{"compound": "Ga2AuPdCa(1 0 0)", "space_group": "P4/nmm, No. 129", "system": "4.2 Å thick film", "method": "HSE06", "remark": "doubtful", "DOS near E_F (about ±0.2 eV) [states/eV per atom]": 0.282}